Relaxed structures from a DFT study of Ni(CH3CH(CH2)NCHCHNCH(CH3)CH3) adsorbed on Al-terminated NiAl(100)

They can include metastable forms and reference structures, such as a clean host or a free molecule. Learned potentials proposed many of the starting structures, and made any amorphous part.

A slab (Al72C8H15N2Ni55), relaxed in rev-vdW-DF2 with the first 72 atoms held:
152
Lattice="12.2214 0 0 0 12.2214 0 0 0 27.5" pbc="T T F"
Al 2.037 0 6
Al 6.111 0 6
Al 10.184 0 6
Al 0 2.037 6
Al 4.074 2.037 6
Al 8.148 2.037 6
Al 2.037 4.074 6
Al 6.111 4.074 6
Al 10.184 4.074 6
Al 0 6.111 6
Al 4.074 6.111 6
Al 8.148 6.111 6
Al 2.037 8.148 6
Al 6.111 8.148 6
Al 10.184 8.148 6
Al 0 10.184 6
Al 4.074 10.184 6
Al 8.148 10.184 6
Ni 0 0 7.44
Ni 4.074 0 7.44
Ni 8.148 0 7.44
Ni 2.037 2.037 7.44
Ni 6.111 2.037 7.44
Ni 10.184 2.037 7.44
Ni 0 4.074 7.44
Ni 4.074 4.074 7.44
Ni 8.148 4.074 7.44
Ni 2.037 6.111 7.44
Ni 6.111 6.111 7.44
Ni 10.184 6.111 7.44
Ni 0 8.148 7.44
Ni 4.074 8.148 7.44
Ni 8.148 8.148 7.44
Ni 2.037 10.184 7.44
Ni 6.111 10.184 7.44
Ni 10.184 10.184 7.44
Al 2.037 0 8.881
Al 6.111 0 8.881
Al 10.184 0 8.881
Al 0 2.037 8.881
Al 4.074 2.037 8.881
Al 8.148 2.037 8.881
Al 2.037 4.074 8.881
Al 6.111 4.074 8.881
Al 10.184 4.074 8.881
Al 0 6.111 8.881
Al 4.074 6.111 8.881
Al 8.148 6.111 8.881
Al 2.037 8.148 8.881
Al 6.111 8.148 8.881
Al 10.184 8.148 8.881
Al 0 10.184 8.881
Al 4.074 10.184 8.881
Al 8.148 10.184 8.881
Ni 0 0 10.321
Ni 4.074 0 10.321
Ni 8.148 0 10.321
Ni 2.037 2.037 10.321
Ni 6.111 2.037 10.321
Ni 10.184 2.037 10.321
Ni 0 4.074 10.321
Ni 4.074 4.074 10.321
Ni 8.148 4.074 10.321
Ni 2.037 6.111 10.321
Ni 6.111 6.111 10.321
Ni 10.184 6.111 10.321
Ni 0 8.148 10.321
Ni 4.074 8.148 10.321
Ni 8.148 8.148 10.321
Ni 2.037 10.184 10.321
Ni 6.111 10.184 10.321
Ni 10.184 10.184 10.321
Al 6.144 4.051 11.732
Al 0 10.193 11.745
Al 2.042 0.004 11.775
Al 10.166 0.021 11.762
Al 4.079 1.992 11.766
Al 8.157 2.026 11.791
Al 12.219 2.053 11.785
Al 2.036 4.072 11.752
Al 10.207 4.083 11.776
Al 0.005 6.127 11.772
Al 4.064 6.116 11.754
Al 8.151 6.11 11.776
Al 6.096 8.149 11.791
Al 2.037 8.156 11.777
Al 10.178 8.165 11.75
Al 4.077 10.171 11.808
Al 8.118 10.208 11.788
Al 6.104 12.182 11.804
Ni 4.11 4.043 13.106
Ni 6.077 6.081 13.143
Ni 12.207 0.006 13.151
Ni 8.198 4.052 13.249
Ni 2.086 6.118 13.231
Ni 10.176 6.182 13.216
Ni 8.137 8.168 13.205
Ni 12.196 8.217 13.228
Ni 1.998 10.19 13.245
Ni 10.185 10.213 13.175
Ni 8.17 0.047 13.324
Ni 6.139 2.007 13.28
Ni 10.169 2.049 13.302
Ni 2.05 2.057 13.306
Ni 0.048 4.092 13.253
Ni 4.061 8.072 13.303
Ni 4.01 12.202 13.322
Ni 6.081 10.038 13.389
Al 6.164 4.055 14.518
Al 1.96 0.007 14.648
Al 12.208 2.026 14.646
Al 4.096 2.077 14.621
Al 2.043 4.107 14.589
Al 10.243 4.144 14.591
Al 8.167 6.142 14.634
Al 12.216 6.174 14.575
Al 2.008 8.131 14.626
Al 10.159 8.203 14.61
Al 4.007 10.134 14.649
Al 8.176 10.192 14.626
Al 12.191 10.226 14.63
Al 6.08 12.165 14.581
Al 10.233 12.205 14.616
Al 4.045 5.925 14.743
Al 8.162 2.046 14.782
Al 6.107 8.025 14.772
Ni 6.152 5.948 15.912
N 3.105 4.592 16.165
C 3.781 3.354 16.552
N 6.163 4.052 16.624
C 7.979 2.278 16.791
C 5.129 3.252 16.946
H 8.191 4.408 16.902
H 1.984 6.174 16.893
H 3.132 2.644 17.084
H 7.338 1.467 17.189
H 8.974 2.114 17.244
C 7.477 3.646 17.261
H 0.683 4.067 17.337
C 2.49 5.297 17.344
H 5.366 2.336 17.505
H 4.304 6.418 17.799
C 1.421 4.465 18.053
C 3.546 5.805 18.319
H 1.855 3.622 18.611
C 7.382 3.795 18.78
H 4.064 4.972 18.821
H 0.883 5.098 18.774
H 7.031 4.802 19.054
H 3.075 6.428 19.095
H 6.699 3.053 19.221
H 8.375 3.639 19.226

A slab (Al72C8H15N2Ni55), relaxed in rev-vdW-DF2 with the first 72 atoms held:
152
Lattice="12.2214 0 0 0 12.2214 0 0 0 27.5" pbc="T T F"
Al 2.037 0 6
Al 6.111 0 6
Al 10.184 0 6
Al 0 2.037 6
Al 4.074 2.037 6
Al 8.148 2.037 6
Al 2.037 4.074 6
Al 6.111 4.074 6
Al 10.184 4.074 6
Al 0 6.111 6
Al 4.074 6.111 6
Al 8.148 6.111 6
Al 2.037 8.148 6
Al 6.111 8.148 6
Al 10.184 8.148 6
Al 0 10.184 6
Al 4.074 10.184 6
Al 8.148 10.184 6
Ni 0 0 7.44
Ni 4.074 0 7.44
Ni 8.148 0 7.44
Ni 2.037 2.037 7.44
Ni 6.111 2.037 7.44
Ni 10.184 2.037 7.44
Ni 0 4.074 7.44
Ni 4.074 4.074 7.44
Ni 8.148 4.074 7.44
Ni 2.037 6.111 7.44
Ni 6.111 6.111 7.44
Ni 10.184 6.111 7.44
Ni 0 8.148 7.44
Ni 4.074 8.148 7.44
Ni 8.148 8.148 7.44
Ni 2.037 10.184 7.44
Ni 6.111 10.184 7.44
Ni 10.184 10.184 7.44
Al 2.037 0 8.881
Al 6.111 0 8.881
Al 10.184 0 8.881
Al 0 2.037 8.881
Al 4.074 2.037 8.881
Al 8.148 2.037 8.881
Al 2.037 4.074 8.881
Al 6.111 4.074 8.881
Al 10.184 4.074 8.881
Al 0 6.111 8.881
Al 4.074 6.111 8.881
Al 8.148 6.111 8.881
Al 2.037 8.148 8.881
Al 6.111 8.148 8.881
Al 10.184 8.148 8.881
Al 0 10.184 8.881
Al 4.074 10.184 8.881
Al 8.148 10.184 8.881
Ni 0 0 10.321
Ni 4.074 0 10.321
Ni 8.148 0 10.321
Ni 2.037 2.037 10.321
Ni 6.111 2.037 10.321
Ni 10.184 2.037 10.321
Ni 0 4.074 10.321
Ni 4.074 4.074 10.321
Ni 8.148 4.074 10.321
Ni 2.037 6.111 10.321
Ni 6.111 6.111 10.321
Ni 10.184 6.111 10.321
Ni 0 8.148 10.321
Ni 4.074 8.148 10.321
Ni 8.148 8.148 10.321
Ni 2.037 10.184 10.321
Ni 6.111 10.184 10.321
Ni 10.184 10.184 10.321
Al 10.196 4.089 11.746
Al 2.029 0 11.783
Al 6.104 0.007 11.795
Al 10.175 0 11.787
Al 0.01 2.033 11.785
Al 4.068 2.043 11.788
Al 8.124 2.027 11.773
Al 2.038 4.053 11.78
Al 6.098 4.07 11.774
Al 4.084 6.1 11.783
Al 8.146 6.113 11.752
Al 12.213 6.122 11.771
Al 2.042 8.149 11.767
Al 6.107 8.132 11.755
Al 10.2 8.159 11.77
Al 4.066 10.185 11.796
Al 8.18 10.2 11.776
Al 12.214 10.185 11.793
Ni 4.047 0.035 13.222
Ni 10.155 2.092 13.175
Ni 8.171 4.1 13.161
Ni 2.025 6.098 13.15
Ni 10.179 6.114 13.236
Ni 8.161 8.13 13.159
Ni 6.149 10.155 13.158
Ni 8.089 0.005 13.321
Ni 2.063 2.015 13.337
Ni 6.071 2.032 13.296
Ni 4.086 4.025 13.326
Ni 12.191 4.096 13.268
Ni 6.126 6.117 13.272
Ni 4.122 8.151 13.296
Ni 12.209 8.177 13.296
Ni 2.006 10.167 13.256
Ni 10.223 10.192 13.33
Ni 0.01 12.183 13.292
Al 10.164 0.077 14.584
Al 12.185 2.037 14.594
Al 8.14 2.085 14.619
Al 2 4.113 14.606
Al 6.183 4.087 14.588
Al 10.153 4.081 14.631
Al 0.018 6.14 14.634
Al 4.045 6.09 14.61
Al 8.162 6.115 14.629
Al 2.061 8.104 14.576
Al 10.141 8.123 14.61
Al 6.177 8.166 14.622
Al 8.152 10.145 14.629
Al 4.129 10.168 14.659
Al 2.018 12.161 14.665
Al 6.094 12.151 14.712
Al 4.088 2.059 14.787
Al 12.208 10.166 14.8
Ni 4.088 12.138 15.954
N 2.166 11.945 16.595
N 4 1.813 16.727
H 2.276 9.88 16.791
C 0.193 10.382 16.802
H 6.021 2.247 16.957
C 1.638 10.681 17.214
H 11.737 11.182 17.158
C 1.831 0.918 17.272
C 2.718 1.935 17.328
H 12.084 9.454 17.306
H 4.685 4.38 17.353
C 5.127 2.253 17.608
H 0.838 1.012 17.727
H 2.454 2.875 17.823
C 4.952 3.671 18.153
H 5.561 0.245 18.312
H 5.896 4.011 18.605
C 5.352 1.243 18.731
C 1.876 10.67 18.725
H 4.176 3.722 18.932
H 2.927 10.904 18.956
H 1.644 9.672 19.124
H 1.235 11.398 19.245
H 4.461 1.17 19.374
H 6.206 1.544 19.357

A slab (Al72C8H15N2Ni55), relaxed in rev-vdW-DF2 with the first 72 atoms held:
152
Lattice="12.2214 0 0 0 12.2214 0 0 0 27.5" pbc="T T F"
Al 2.037 0 6
Al 6.111 0 6
Al 10.184 0 6
Al 0 2.037 6
Al 4.074 2.037 6
Al 8.148 2.037 6
Al 2.037 4.074 6
Al 6.111 4.074 6
Al 10.184 4.074 6
Al 0 6.111 6
Al 4.074 6.111 6
Al 8.148 6.111 6
Al 2.037 8.148 6
Al 6.111 8.148 6
Al 10.184 8.148 6
Al 0 10.184 6
Al 4.074 10.184 6
Al 8.148 10.184 6
Ni 0 0 7.44
Ni 4.074 0 7.44
Ni 8.148 0 7.44
Ni 2.037 2.037 7.44
Ni 6.111 2.037 7.44
Ni 10.184 2.037 7.44
Ni 0 4.074 7.44
Ni 4.074 4.074 7.44
Ni 8.148 4.074 7.44
Ni 2.037 6.111 7.44
Ni 6.111 6.111 7.44
Ni 10.184 6.111 7.44
Ni 0 8.148 7.44
Ni 4.074 8.148 7.44
Ni 8.148 8.148 7.44
Ni 2.037 10.184 7.44
Ni 6.111 10.184 7.44
Ni 10.184 10.184 7.44
Al 2.037 0 8.881
Al 6.111 0 8.881
Al 10.184 0 8.881
Al 0 2.037 8.881
Al 4.074 2.037 8.881
Al 8.148 2.037 8.881
Al 2.037 4.074 8.881
Al 6.111 4.074 8.881
Al 10.184 4.074 8.881
Al 0 6.111 8.881
Al 4.074 6.111 8.881
Al 8.148 6.111 8.881
Al 2.037 8.148 8.881
Al 6.111 8.148 8.881
Al 10.184 8.148 8.881
Al 0 10.184 8.881
Al 4.074 10.184 8.881
Al 8.148 10.184 8.881
Ni 0 0 10.321
Ni 4.074 0 10.321
Ni 8.148 0 10.321
Ni 2.037 2.037 10.321
Ni 6.111 2.037 10.321
Ni 10.184 2.037 10.321
Ni 0 4.074 10.321
Ni 4.074 4.074 10.321
Ni 8.148 4.074 10.321
Ni 2.037 6.111 10.321
Ni 6.111 6.111 10.321
Ni 10.184 6.111 10.321
Ni 0 8.148 10.321
Ni 4.074 8.148 10.321
Ni 8.148 8.148 10.321
Ni 2.037 10.184 10.321
Ni 6.111 10.184 10.321
Ni 10.184 10.184 10.321
Al 4.094 2.012 11.738
Al 2.012 4.089 11.729
Al 8.149 10.189 11.747
Al 2.042 0.004 11.778
Al 10.197 0.011 11.764
Al 8.174 2.039 11.79
Al 12.218 2.051 11.794
Al 6.122 4.079 11.777
Al 10.138 4.071 11.796
Al 4.079 6.119 11.78
Al 8.136 6.095 11.804
Al 12.194 6.132 11.783
Al 6.107 8.112 11.777
Al 10.192 8.137 11.761
Al 2.04 8.193 11.769
Al 0.016 10.185 11.78
Al 4.068 10.157 11.789
Al 6.132 12.21 11.764
Ni 2.087 2.063 13.147
Ni 4.06 4.04 13.109
Ni 0.019 0.014 13.223
Ni 6.12 2.046 13.227
Ni 12.15 4.128 13.227
Ni 2.013 6.157 13.164
Ni 8.162 8.161 13.167
Ni 6.138 10.128 13.206
Ni 10.179 10.184 13.159
Ni 4.093 12.185 13.224
Ni 10.259 1.984 13.322
Ni 8.039 4.095 13.341
Ni 10.186 6.136 13.328
Ni 4.131 8.088 13.317
Ni 12.201 8.159 13.296
Ni 2.019 10.316 13.33
Ni 8.208 12.189 13.263
Ni 6.041 6.043 13.359
Al 1.978 4.122 14.474
Al 2.058 8.208 14.521
Al 6.148 12.168 14.546
Al 4.143 1.95 14.586
Al 8.153 2.015 14.584
Al 10.143 4.054 14.607
Al 6.164 8.12 14.644
Al 10.149 8.202 14.614
Al 4.109 10.183 14.623
Al 8.167 10.154 14.623
Al 12.187 10.209 14.643
Al 10.236 12.171 14.642
Al 0.078 2.059 14.725
Al 3.968 6.044 14.741
Al 8.128 6.149 14.651
Al 2.03 0.102 14.761
Al 5.99 4.034 14.794
Al 0.021 6.142 14.752
Ni 2.208 2.246 15.931
N 2.235 4.264 16.338
N 4.223 2.38 16.427
C 4.732 3.784 16.511
C 3.605 4.867 16.467
C 0.525 6.119 16.711
H 1.242 6.946 16.901
H 6.698 1.326 17.07
H 0.331 4.029 17.099
H 4.333 0.452 17.163
C 1.127 4.79 17.2
H 11.862 6.355 17.333
H 5.308 3.914 17.441
H 3.656 5.475 17.384
C 4.566 1.464 17.547
C 6.044 1.48 17.944
H 6.339 2.424 18.427
H 2.617 1.625 18.493
H 6.242 0.664 18.656
C 1.5 4.843 18.683
C 3.681 1.717 18.767
H 2.248 5.624 18.89
H 1.892 3.879 19.034
H 3.852 2.728 19.17
H 0.605 5.088 19.272
H 3.898 0.989 19.564

A slab (Al72C8H15N2Ni55), relaxed in rev-vdW-DF2 with the first 72 atoms held:
152
Lattice="12.2214 0 0 0 12.2214 0 0 0 27.5" pbc="T T F"
Al 2.037 0 6
Al 6.111 0 6
Al 10.184 0 6
Al 0 2.037 6
Al 4.074 2.037 6
Al 8.148 2.037 6
Al 2.037 4.074 6
Al 6.111 4.074 6
Al 10.184 4.074 6
Al 0 6.111 6
Al 4.074 6.111 6
Al 8.148 6.111 6
Al 2.037 8.148 6
Al 6.111 8.148 6
Al 10.184 8.148 6
Al 0 10.184 6
Al 4.074 10.184 6
Al 8.148 10.184 6
Ni 0 0 7.44
Ni 4.074 0 7.44
Ni 8.148 0 7.44
Ni 2.037 2.037 7.44
Ni 6.111 2.037 7.44
Ni 10.184 2.037 7.44
Ni 0 4.074 7.44
Ni 4.074 4.074 7.44
Ni 8.148 4.074 7.44
Ni 2.037 6.111 7.44
Ni 6.111 6.111 7.44
Ni 10.184 6.111 7.44
Ni 0 8.148 7.44
Ni 4.074 8.148 7.44
Ni 8.148 8.148 7.44
Ni 2.037 10.184 7.44
Ni 6.111 10.184 7.44
Ni 10.184 10.184 7.44
Al 2.037 0 8.881
Al 6.111 0 8.881
Al 10.184 0 8.881
Al 0 2.037 8.881
Al 4.074 2.037 8.881
Al 8.148 2.037 8.881
Al 2.037 4.074 8.881
Al 6.111 4.074 8.881
Al 10.184 4.074 8.881
Al 0 6.111 8.881
Al 4.074 6.111 8.881
Al 8.148 6.111 8.881
Al 2.037 8.148 8.881
Al 6.111 8.148 8.881
Al 10.184 8.148 8.881
Al 0 10.184 8.881
Al 4.074 10.184 8.881
Al 8.148 10.184 8.881
Ni 0 0 10.321
Ni 4.074 0 10.321
Ni 8.148 0 10.321
Ni 2.037 2.037 10.321
Ni 6.111 2.037 10.321
Ni 10.184 2.037 10.321
Ni 0 4.074 10.321
Ni 4.074 4.074 10.321
Ni 8.148 4.074 10.321
Ni 2.037 6.111 10.321
Ni 6.111 6.111 10.321
Ni 10.184 6.111 10.321
Ni 0 8.148 10.321
Ni 4.074 8.148 10.321
Ni 8.148 8.148 10.321
Ni 2.037 10.184 10.321
Ni 6.111 10.184 10.321
Ni 10.184 10.184 10.321
Al 2.022 0.003 11.789
Al 0.008 2.021 11.797
Al 4.078 2.045 11.769
Al 8.141 2.053 11.767
Al 2.062 4.053 11.763
Al 6.128 4.072 11.788
Al 10.188 4.086 11.792
Al 0.004 6.117 11.768
Al 4.094 6.107 11.765
Al 8.165 6.098 11.78
Al 2.036 8.143 11.761
Al 6.077 8.153 11.769
Al 10.155 8.154 11.751
Al 4.059 10.163 11.775
Al 8.149 10.19 11.77
Al 12.206 10.209 11.788
Al 6.121 12.22 11.75
Al 10.195 12.217 11.78
Ni 4.113 12.193 13.127
Ni 6.136 2.034 13.244
Ni 10.166 2.053 13.154
Ni 0.055 4.1 13.189
Ni 2.067 6.063 13.19
Ni 6.142 6.114 13.208
Ni 8.07 8.168 13.178
Ni 12.17 8.165 13.158
Ni 8.126 12.215 13.194
Ni 2.025 2.062 13.292
Ni 4.09 4.062 13.324
Ni 10.234 6.095 13.281
Ni 4.035 8.157 13.328
Ni 1.985 10.161 13.267
Ni 6.093 10.192 13.272
Ni 10.191 10.219 13.324
Ni 8.21 4.078 13.368
Ni 0.004 12.2 13.375
Al 10.112 8.139 14.514
Al 2.111 0.01 14.614
Al 6.104 0.002 14.625
Al 10.129 0.064 14.624
Al 4.106 1.957 14.572
Al 8.17 1.997 14.633
Al 6.132 4.086 14.629
Al 4.099 6.124 14.589
Al 8.151 6.165 14.627
Al 1.956 8.107 14.568
Al 6.1 8.145 14.643
Al 4.029 10.225 14.64
Al 8.136 10.19 14.627
Al 12.157 2.046 14.673
Al 2.089 4.062 14.694
Al 10.23 4.059 14.736
Al 0.081 6.173 14.705
Al 12.216 10.164 14.76
Ni 0.031 4.095 15.912
N 1.058 7.28 16.155
H 11.293 7.859 16.542
N 1.896 4.263 16.681
C 0.256 9.635 16.709
C 2.133 6.746 16.931
H 1.886 2.202 16.973
C 0.078 8.139 16.956
H 1.254 9.962 17.057
H 4.299 3.056 17.249
C 2.468 5.445 17.157
H 11.737 10.181 17.323
H 2.76 7.487 17.442
C 2.132 3.085 17.59
H 3.339 5.318 17.81
C 3.576 2.92 18.071
H 0.116 3.16 18.406
C 0.02 7.73 18.425
H 3.705 1.899 18.461
H 12.11 6.642 18.533
C 1.158 3.133 18.766
H 3.838 3.616 18.882
H 11.384 8.231 18.896
H 0.928 8.03 18.97
H 1.279 2.246 19.407
H 1.334 4.031 19.38
